Computed values

[HSE06 on r²SCAN geometries] amorphous In-Zn oxide (In:Zn = 1:3), Zn atom (bonded to 4 O; 3.81 Å from the defect) at an O vacancy holding two H (charge 0; as two H on metals; the missing O was bonded to 2 In and 2 Zn; nearest metals Zn at 1.9 Å, Zn at 2.3 Å, In at 2.4 Å, In at 2.6 Å and Zn at 2.7 Å) (remark: such values missed their lab check; a learned potential made the glass; includes a lasting rearrangement of the glass): quadrupole coupling C_Q of ⁶⁷Zn = 25.3 MHz
[CCSD(T)//ωB97X-D3(BJ)] gas-phase electron-impact dissociative ionization W(CO)(N₂) + e⁻ → CO⁺ + W(N₂) + 2e⁻ (remark: not checked against measurements; includes a large, rough spin-orbit shift; a ground state's spin is unsure): thermochemical threshold energy at 0 K = 15.19 eV
[r²SCAN+rVV10] AlCl3 adsorbed on hydroxylated β-Ga2O3(010), with 5.8 terminal OH and 5.8 bridging OH per nm², coverage 0.73 per nm², intact (remark: at best metastable, as a reacted form is lower in r2SCAN+rVV10): shortest bond from adsorbate Cl to surface Ga = 2.34 Å, shortest bond from adsorbate Al to surface O = 1.88 Å, shortest hydrogen bond (O-H···Cl, from the surface's H to the acceptor) = 2.13 Å, largest change in Al-Cl bond length on adsorption = 0.277 Å
[RPBE + dilute-defect thermodynamics] Al₃Zr₄ [P6/mmm], point defect Zr_Al (remark: not checked against measurements): effective (Arrhenius) formation energy at 300 °C (stoichiometric crystal) = 1.42 eV, effective (Arrhenius) formation energy at 300 °C (0.2 at.% excess Al) = 2.84 eV, effective (Arrhenius) formation energy at 300 °C (0.2 at.% excess Zr) = 0.00 eV
[DD-RSH-CAM] cubic Y₂O₃, point defect Znᵢ (remark: a lower state may be missing; a further charge may be stable; this method missed its lab check): highest stable charge = 2 e
[ωB97M-V//PBE0-D3(BJ)] gaseous Ti(OH) (remark: a ground state's spin is unsure): energy of the broken-symmetry doublet relative to the quartet = 6.4 kJ/mol
[harmonic transition-state theory on RPBE//rev-vdW-DF2] elementary step CHCHCHCC* → CHCHCH* + C2* over the Si termination of CoSi₂(111) covered by an additional 16.1 Si atoms per nm², 1.12 nm² cell (remark: the surface itself rearranges): log10 of the forward rate constant in s⁻¹ (200 °C) = -3.5, log10 of the forward rate constant in s⁻¹ (300 °C) = -0.6, log10 of the forward rate constant in s⁻¹ (400 °C) = 1.5
[r²SCAN+rVV10 with HSE06 band edges] 2H-MoS₂, point defect Feᵢ (remark: a lower state may be missing; less sure for a partly filled d or f shell): transition level above valence band (+1/0) = 0.85 eV, transition level below conduction band (+1/0) = 0.63 eV
[DD-r²SCAN] β-Si₃N₄, point defect Ge_N, on the N site with 3 Si neighbours at a mean 1.73 Å, net spin 1 μB at charge 0 and 0 μB at charge -1, in a metastable form at charge -1 (remark: one charge is never the lowest (negative U); such barriers missed their lab check, and real ones can be far lower): classical capture barrier from the configuration-coordinate curves (electron capture at charge 0) = 0.66 eV, Marcus capture barrier (electron capture at charge 0) = 0.64 eV
[HSE06 on r²SCAN geometries] amorphous InGaZnO4 (cooled at 3 K/ps), Ga atom (bonded to 5 O; 3.98 Å from the defect) at interstitial H (charge -1; as H on metal; nearest metals Zn at 1.8 Å, In at 1.9 Å, Zn at 2.5 Å, In at 3.4 Å and Zn at 3.5 Å) (remark: such values missed their lab check; a learned potential made the glass; usually not the lowest form at this charge; includes a lasting rearrangement of the glass): quadrupole coupling C_Q of ⁷¹Ga = 13.3 MHz
[CCSD(T)//PBE0-D3(BJ)] gaseous BH3, 10 Pa in 100 Pa of N2 (remark: not checked against measurements): log10 of the equilibrium fraction of formula units that are monomers (100 °C) = -5.8, log10 of the equilibrium fraction of formula units that are monomers (200 °C) = -3.4, log10 of the equilibrium fraction of formula units that are monomers (300 °C) = -1.8, log10 of the equilibrium fraction of formula units that are monomers (400 °C) = -0.7
[r²SCAN-D4/SMD//B3LYP-D4 with no outer waters] aqueous 1:1 reaction of [Au(H₂O)₄]³⁺ with the C₃H₂O₄²⁻ anion yielding [Au(C₃H₃O₄)(OH)(H₂O)₂]⁺ plus H₂O, ligand, in any protonation state: malonate (remark: the same calculation in ωB97M-V/SMD missed its lab check; the method's mean absolute error on like measurements is 8.8 log units): log10 of the binding constant at 25 °C = 45.9
[rev-vdW-DF2] otherwise H-covered Ge(110), band of the antisymmetric Si-H stretch of SiH3 bonded to Si (one mode per cell) at the reacting site after the step Si2H6(g) → Si2H5* + H* (at two bonded surface atoms (bare Ge and bare Ge)), 1.4 nm² cell (remark: the product may have lower forms): mean length of the stretching bonds = 1.494 Å
[ωB97M-V//ωB97X-D3(BJ)] gaseous Mo(O2CH)3, name: tris(formato)molybdenum (remark: not checked against measurements): vertical ionization energy = 8.87 eV, adiabatic ionization energy = 8.11 eV, vertical electron affinity = 0.36 eV, adiabatic electron affinity = 1.18 eV, anion vertical detachment energy = 3.31 eV
[ωB97M(2)//PBE0-D3(BJ)] gas-phase reaction ZnCl(OH) → Zn(OH) + Cl: bond dissociation enthalpy at 298 K = 435.8 kJ/mol
[ωB97M-V//ωB97X-D3(BJ)] the gas-phase dissociation AsH(SiH3) → As(SiH3) + H (remark: not checked against measurements): bond dissociation energy at 0 K = 2.92 eV
[PBEsol + defect scattering theory] CaSi₂ [R3̄m], point defect Oᵢ (remark: not checked against measurements): residual resistivity in the dilute limit (averaged over directions) = 18.1 μΩ cm per at.%
[transition-state theory on rev-vdW-DF2//r²SCAN+rVV10] hydroxylated (1̄11) surface of monoclinic ZrO₂, with 4.5 bridging OH groups per nm², reaction O-H* + Hf(NMe2)4 → O-Hf(NMe2)3* + HNMe2 (Hf(NMe2)4 = tetrakis(dimethylamido)hafnium) at a full inhibitor layer of butylphosphonic acid (bound by BuPO3H2 + OH* → PC4H10O3* + H2O; 4.5 per nm²), less one molecule per cell,, 1.33 nm² cell, gas at 10 Pa (remark: not checked against measurements; a higher saddle may lie on the way; an unconfirmed saddle; the reference layer relaxed to a lower form; the separated products may be too high; with estimated vibrations): log10 of the net rate per site in s⁻¹, ignoring competing reactions (150 °C) = -21.6, log10 of the net rate per site in s⁻¹, ignoring competing reactions (250 °C) = -19.0, log10 of the net rate per site in s⁻¹, ignoring competing reactions (350 °C) = -17.3
[HSE06 on r²SCAN geometries] a-In–Ga–Zn–O with cation ratio In:Ga:Zn = 1:2:1, Zn atom (bonded to 5 O; to 4 O without the defect; 3.86 Å from the defect) at an O vacancy holding two H (charge +2; as one H on metal and a hydroxyl; the missing O was bonded to 1 In, 2 Ga and 1 Zn; nearest metals Ga at 1.7 Å, Ga at 2.2 Å, In at 2.4 Å, Zn at 2.5 Å and Zn at 3.6 Å) (remark: such values missed their lab check; a learned potential made the glass): quadrupole coupling C_Q of ⁶⁷Zn = -26.0 MHz
[r²SCAN+rVV10] Ca-doped monoclinic Hf₀.₅Zr₀.₅O₂ (P21/c) with Ca on 3.12% of cation sites and charge-compensating vacancies on 1.56% of O sites, clamped to the polar phase's (111) plane at +3% biaxial strain, in its own lowest orientation, one quasi-random Zr16Hf15CaO63 cell: mean Bader charge of Ca = 1.57 e, mean Bader charge of Hf = 2.72 e, mean Bader charge of Zr = 2.68 e, mean Bader charge of O = -1.35 e
[PBE0-D3(BJ)] gaseous WF4(OH)2: dipole moment = 3.03 D, HOMO energy = -10.68 eV, calculated HOMO-LUMO gap = 7.11 eV, zero-point energy = 96.2 kJ/mol, standard entropy at 298 K = 399 J/(mol K), harmonic wavenumber of the strongest infrared band = 686 cm-1
[r²SCAN-D4//ωB97X-D3(BJ)] the gas-phase dissociation ZrCpBr → ZrBr + Cp (remark: not checked against measurements; a ground state's spin is unsure): bond dissociation energy at 0 K = 4.76 eV
[rev-vdW-DF2] otherwise H-covered Si(110), band of the Si-H stretch of SiH bonded to Ge (one mode per cell) at the reacting site after the step SiH3* → SiH* + H2(g) (at two bonded surface atoms (Ge-SiH3 and Ge-H)), 1.3 nm² cell (remark: not checked against measurements; the product may have lower forms): infrared intensity (per cell, field normal to the surface) = 6.7 km/mol
[PBE0-D3(BJ)] gaseous CoCp(CO)(PEt3): shortest Co-C distance (centre to ligand) = 1.693 Å, longest Co-C distance (centre to ligand) = 2.092 Å, Co-P distance (centre to ligand) = 2.121 Å, intrinsic atomic orbital charge on the central Co = 0.50 e, Bader charge on the central Co = 0.43 e